Formula  measured  Functional  max. atomic moment [μB]  Saturation magnetic polarisation Js [T]  Magnitude of the spin polarization at the Fermi level [%]  FM stabilisation energy against the most favourable competing order [meV per magnetic atom]
LTO lanthanum cuprate  ordered moment = 0.48 μB (orthorhombic, for Cu, 11 K, neutron diffraction)  GGA-PBE  0.29  0.00  0.0  -5